compound & space group & theory & result \\
\hline
ScZrPd2Sn2 & R3m & DFT (r2SCAN) & elastic tensor component C$_{11}$ 177 GPa; elastic tensor component C$_{12}$ 85.6 GPa; elastic tensor component C$_{13}$ 82.6 GPa; elastic tensor component C$_{33}$ 178 GPa; elastic tensor component C$_{44}$ 42.8 GPa; elastic tensor component C$_{14}$ -2.3 GPa \\
Pt9Ga2Sb & P4/mmm & DFT (r2SCAN) & elastic tensor component C$_{11}$ 306 GPa; elastic tensor component C$_{12}$ 193 GPa; elastic tensor component C$_{13}$ 192 GPa; elastic tensor component C$_{33}$ 302 GPa; elastic tensor component C$_{44}$ 72.8 GPa; elastic tensor component C$_{66}$ 73.2 GPa \\
HfZr$_{2}$Ti & I$\bar{4}$m2, no. 119 & DFT (r2SCAN) & elastic tensor component C$_{11}$ 106 GPa; elastic tensor component C$_{12}$ 82.3 GPa; elastic tensor component C$_{13}$ 82.5 GPa; elastic tensor component C$_{33}$ 123 GPa; elastic tensor component C$_{44}$ 56.8 GPa; elastic tensor component C$_{66}$ 56.8 GPa \\
Y2InGa2 & P4/mbm & DFT (r2SCAN) & elastic tensor component C$_{11}$ 126 GPa; elastic tensor component C$_{12}$ 47.1 GPa; elastic tensor component C$_{13}$ 48.4 GPa; elastic tensor component C$_{33}$ 131 GPa; elastic tensor component C$_{44}$ 67.8 GPa; elastic tensor component C$_{66}$ 42.1 GPa \\
La$_{2}$GaSi$_{2}$ & C2/m, no. 12 & DFT (r2SCAN) & elastic tensor component C$_{11}$ 143 GPa; elastic tensor component C$_{12}$ 26.6 GPa; elastic tensor component C$_{13}$ 30.7 GPa; elastic tensor component C$_{22}$ 139 GPa; elastic tensor component C$_{23}$ 58.2 GPa; elastic tensor component C$_{33}$ 136 GPa \\
C5H4Br2CuN & P21/c & r2SCAN+rVV10 & elastic tensor component C$_{46}$ 1.2 GPa \\
Ca$_{2}$Mn(AsO$_{4}$)$_{2}$·2H$_{2}$O & P2$_{1}$/c, no. 14 & r2SCAN+U & elastic tensor component C$_{44}$ 28.4 GPa; elastic tensor component C$_{55}$ 51.5 GPa; elastic tensor component C$_{66}$ 37.3 GPa; elastic tensor component C$_{15}$ 5.8 GPa; elastic tensor component C$_{25}$ 7.4 GPa; elastic tensor component C$_{35}$ -4.5 GPa \\
TaPdPt & Ama2, no. 40 & DFT (r2SCAN) & elastic tensor component C$_{44}$ 91.1 GPa; elastic tensor component C$_{55}$ 91.9 GPa; elastic tensor component C$_{66}$ 22.0 GPa \\